First-principles data

Na3MgNbO5 (C2/m), element: Na / r²SCAN / binding energy of the loosest Na atom 4.32 eV / voltage for the loosest Na atom 4.32 V / volume that the loosest Na atom takes up -4.1 Å³ / change of the cell's net moment with one Na atom removed 1 μB